SrSc2S4 [Cmcm, no. 63] by HSE06 -> theoretical least direct gap 2.26 eV, density 3.35 g/cm³, energy above competing phases 31 meV/atom
Mg4BeSi10O25 [Cc, no. 9] by r2SCAN -> static dielectric constant 4.5